Calculated properties

crystal	symmetry	system	functional	remark	result
Mg₆O₈Ti	Fm3̄m	+1.5% uniaxial strain along [001], other dimensions held	DFT-LDA	-	energy relative to the unstrained cell 1.762 meV/atom; uniaxial stress, positive in tension 3.790 GPa
K3AuO2	Ibam	-	HSE06 hybrid DFT	-	volume 20.9 Å³/atom
MnTe	I4̄m2	-	PBEsol+DMFT	-	largest lasting moment of a d shell in the paramagnet 4.816 μB; largest instantaneous moment of a d shell 4.835 μB
MgNZr₃	Pmmm	at 8 GPa	OFR2	-	volume 17.5 Å³/atom
ordered PbGe₀.₅Si₃.₅	Imm2	-	vdW-DF-cx	-	calculated band gap 0.00 eV
Nb₂Pd	Fmmm	-0.5% biaxial strain in the (100) plane	rev-vdW-DF2	-	volume 16.7 Å³/atom
GaPt₄Si	P4/mmm	-	HSE12s+SOC	-	volume 15.6 Å³/atom
FeO₆Sn₂Zn	R3	-	r2SCAN meta-GGA	doubtful: the run may have ended in a false, metastable or unconverged electronic or spin state	lowest optical phonon at the zone centre (negative if imaginary) -842.7 cm⁻¹
MoReS₃Te	P3m1	at 6 GPa	r2SCAN+D3(BJ)	-	calculated band gap 0.00 eV
Co₂Ge₂Zr	I4/mmm	-	HSE06 hybrid DFT	-	density of states within about 0.4 eV of the Fermi level 0.340 states/eV per atom
Se₂TeY₂	P3̄m1	-	MACE-MPA-0 (machine-learned potential)	-	bulk modulus 53 GPa
Ruddlesden-Popper Ba2ZrO4	I4/mmm	at 9 GPa	r2SCAN+D3(BJ)	-	static dielectric constant 25.4
AgIn₂LiSSe₃	P1	-	r2SCAN meta-GGA	-	calculated band gap 1.37 eV
RhTi₃	Pm3̄n	-	DFT (PBEsol)	-	volume 15.2 Å³/atom
Ag₅Sn	P6̄2m	-	r2SCAN meta-GGA	-	volume 18.2 Å³/atom
Ga2Al3P3As2	Imm2	-	PET-OMat-S (machine-learned potential)	-	elastic Debye temperature 418.6 K
W2TaB2	P4/mbm	-	SevenNet-0 (machine-learned potential)	-	volume 12.1 Å³/atom
ZrRhAg2	I4/mmm	-	DFT (PBEsol)	-	elastic Debye temperature 313.9 K
AlC₂Mo₂V	P6₃/mmc	-	r2SCAN-L	-	density of states within about 0.4 eV of the Fermi level 0.652 states/eV per atom
Cu2GaBS4	I-4	-	HSE06 hybrid DFT	-	calculated smallest direct gap 3.098 eV
Ru₂ZnZr	P4/mmm	-	HSE06 hybrid DFT	-	elastic Debye temperature 398.6 K
As₂Ga₄GeSe	I4̄2m	on the lattice of Ga4GeSb2Se	DFT (PBEsol)	-	lowest optical phonon at the zone centre (negative if imaginary) 74.11 cm⁻¹
GaHPRb	P6₃mc	-	DFT (PBEsol)	-	formation energy -0.38 eV/atom
BaSeSnTe	Pmm2	-	DFT-LDA	-	electron effective mass 0.53 m_e